Calculated properties

We ran r2SCAN on Au3Sn4As [Cmmm, No. 65] and found that its electrons per atom (filled shells, Au 5d) is 9.6, its band centre from the Fermi level (filled shells, Au 5d) is -4.85 eV, its electrons per atom (filled shells, Sn 5s) is 1.7, its band centre from the Fermi level (filled shells, Sn 5s) is -6.87 eV, its electrons per atom (filled shells, Sn 5p) is 2.4 and its band centre from the Fermi level (filled shells, Sn 5p) is -3.45 eV.
When BaGaF5 [P21, No. 4] is calculated with r2SCAN, the electrons per atom (filled shells, F 2p) is 5.7 and the band centre from the valence band top (filled shells, F 2p) is -1.44 eV.
We ran r²SCAN+U on BaV2(P2O7)2 [C2/c] and found that its electrons per atom (filled shells, Ba 5p) is 6.0, its band centre from the valence band top (filled shells, Ba 5p) is -12.14 eV, its electrons per atom (filled shells, V 3d) is 3.0, its band centre from the valence band top (filled shells, V 3d) is -2.29 eV, its electrons per atom (filled shells, P 3p) is 1.1 and its band centre from the valence band top (filled shells, P 3p) is -6.82 eV.
When potassium orthosilicate [P21/c, No. 14] is calculated with r2SCAN, the electrons per atom (filled shells, K 3p) is 5.9, the band centre from the valence band top (filled shells, K 3p) is -12.59 eV, the electrons per atom (filled shells, Si 3p) is 0.9, the band centre from the valence band top (filled shells, Si 3p) is -3.00 eV, the electrons per atom (filled shells, O 2p) is 5.3 and the band centre from the valence band top (filled shells, O 2p) is -1.47 eV.
When Ag2AsO4 [Fddd, No. 70] is calculated with r2SCAN, the electrons per atom (filled shells, Ag 4d) is 9.6, the band centre from the Fermi level (filled shells, Ag 4d) is -2.47 eV, the electrons per atom (filled shells, As 4s) is 0.5, the band centre from the Fermi level (filled shells, As 4s) is -9.53 eV, the electrons per atom (filled shells, As 4p) is 1.2 and the band centre from the Fermi level (filled shells, As 4p) is -5.81 eV.
When Fe2O(CO3)2 [P321, No. 150] is calculated with r²SCAN+U, the electrons per atom (filled shells, Fe 3d) is 5.7, the band centre from the valence band top (filled shells, Fe 3d) is -4.89 eV, the electrons per atom (filled shells, C 2p) is 1.4, the band centre from the valence band top (filled shells, C 2p) is -5.97 eV, the electrons per atom (filled shells, O 2p) is 4.8 and the band centre from the valence band top (filled shells, O 2p) is -3.03 eV.
We ran r²SCAN+rVV10 on Ca2Au2Bi [Cmmm, No. 65] and found that its electrons per atom (filled shells, Au 5d) is 9.8, its band centre from the Fermi level (filled shells, Au 5d) is -4.79 eV, its electrons per atom (filled shells, Bi 6s) is 1.9, its band centre from the Fermi level (filled shells, Bi 6s) is -10.99 eV, its electrons per atom (filled shells, Bi 6p) is 4.2 and its band centre from the Fermi level (filled shells, Bi 6p) is -2.46 eV.
When FrPbCl3 [P4/mbm, No. 127] is calculated with r²SCAN+rVV10, the electrons per atom (filled shells, Pb 6s) is 2.0, the band centre from the valence band top (filled shells, Pb 6s) is -6.77 eV, the electrons per atom (filled shells, Pb 6p) is 1.3, the electrons per atom (filled shells, Cl 3p) is 5.6 and the band centre from the valence band top (filled shells, Cl 3p) is -2.73 eV.
When Sc2HfRu2 [Cmmm, No. 65] is calculated with r2SCAN, the electrons per atom (filled shells, Sc 3d) is 1.8, the band centre from the Fermi level (filled shells, Sc 3d) is -1.75 eV, the electrons per atom (filled shells, Hf 5d) is 2.9, the band centre from the Fermi level (filled shells, Hf 5d) is -2.88 eV, the electrons per atom (filled shells, Ru 4d) is 7.5 and the band centre from the Fermi level (filled shells, Ru 4d) is -2.43 eV.
We ran r²SCAN+rVV10 on zirconium diiodide [P-1, No. 2] and found that its electrons per atom (filled shells, Zr 4d) is 3.0, its band centre from the valence band top (filled shells, Zr 4d) is -1.71 eV, its electrons per atom (filled shells, I 5p) is 5.2 and its band centre from the valence band top (filled shells, I 5p) is -3.12 eV.
We ran r2SCAN on CaLa2YS4 [P2/m] and found that its electrons per atom (filled shells, La 5d) is 2.2, its electrons per atom (filled shells, La 4f) is 0.2, its band centre from the Fermi level (filled shells, La 4f) is -2.72 eV, its electrons per atom (filled shells, Y 4d) is 2.0, its electrons per atom (filled shells, S 3p) is 4.7 and its band centre from the Fermi level (filled shells, S 3p) is -4.80 eV.
When Hg2SeBrCl [C2/m, No. 12] is calculated with r²SCAN+rVV10, the electrons per atom (filled shells, Cl 3p) is 5.6 and the band centre from the valence band top (filled shells, Cl 3p) is -2.41 eV.
We ran r2SCAN on LaNiRhIn2 [P4/nmm, No. 129] and found that its electrons per atom (filled shells, La 5d) is 2.0, its band centre from the Fermi level (filled shells, La 5d) is -2.42 eV, its electrons per atom (filled shells, La 4f) is 0.2, its band centre from the Fermi level (filled shells, La 4f) is -1.61 eV, its electrons per atom (filled shells, Ni 3d) is 8.9 and its band centre from the Fermi level (filled shells, Ni 3d) is -1.55 eV.
We ran r2SCAN on Eu2BN2Cl [R-3m, No. 166] and found that its electrons per atom (filled shells, N 2p) is 4.1, its band centre from the Fermi level (filled shells, N 2p) is -4.88 eV, its electrons per atom (filled shells, Cl 3p) is 5.4 and its band centre from the Fermi level (filled shells, Cl 3p) is -6.81 eV.
We ran r2SCAN on CaScTiIr2 [I-4m2, No. 119] and found that its electrons per atom (filled shells, Sc 3d) is 1.9, its band centre from the Fermi level (filled shells, Sc 3d) is -2.32 eV, its electrons per atom (filled shells, Ti 3d) is 2.8, its band centre from the Fermi level (filled shells, Ti 3d) is -2.10 eV, its electrons per atom (filled shells, Ir 5d) is 8.2 and its band centre from the Fermi level (filled shells, Ir 5d) is -2.85 eV.
When Ba5SrCa5 [P-6m2] is calculated with r2SCAN, the electrons per atom (filled shells, Ba 5p) is 6.0 and the band centre from the Fermi level (filled shells, Ba 5p) is -14.87 eV.